crystal  theory  remark  log10 of the rate constant for desorption in s⁻¹ at 200 °C  log10 of the rate constant for desorption in s⁻¹ at 300 °C  log10 of the rate constant for desorption in s⁻¹ at 400 °C
NHNH adsorbed on the Ru (0001) facet  detailed balance with unit sticking on optB88-vdW//rev-vdW-DF2  the same calculation in rev-vdW-DF2 missed its lab check on binding energies  -8.4  -4.0  -0.8
CH3 adsorbed on Si-terminated hexagonal MoSi2(10-11)  detailed balance with unit sticking on RPBE//rev-vdW-DF2  the same calculation in rev-vdW-DF2 missed its lab check on binding energies  -4.3  -0.8  1.7
C2H4* on Si-terminated TaSi2(10-12)  detailed balance with unit sticking on rev-vdW-DF2  this method missed its lab check on binding energies  6.4  8.3  9.6
CH3NCH2 on the Ni/Si-terminated NiSi(010) surface (b < a < c setting)  detailed balance with unit sticking on r²SCAN+rVV10//rev-vdW-DF2  the same calculation in rev-vdW-DF2 missed its lab check on binding energies  -11.1  -6.0  -2.5